Computed values

wurtzite GaN in P6_3mc, Sb_N, charge +1, spin 1/2, about C1 symmetry, nucleus: Ga with 3 N at 1.89 to 1.91 Å and 1 Sb at 2.48 Å, 2.48 Å from the atom with the most spin by DD-PBE0 on HSE06 geometries (remark: the isotropic part lacks core polarization) -> isotropic ⁶⁹Ga hyperfine coupling a -59.0 MHz, axial ⁶⁹Ga hyperfine coupling b (A∥ = a + 2b) 43.1 MHz